Simulation summary

Task: estimate the PBE+D3(BJ) result for Se (space group C2/m).
Answer: minimum distance from Se to any other atom 2.652 Å